First-principles data

Calculations on a single N-for-O substitution in amorphous-phase InGaZnO₄ (q = -1, nitride configuration, d(N–Zn) = 1.92 Å, d(N–In) = 2.04, 2.12, 2.15 Å) with r2SCAN (remark: a learned potential made the glass) yield a highest harmonic frequency from a partial Hessian of the defect atoms only of 718 cm⁻¹ and a net Bader charge of that nitrogen atom of -1.54 e.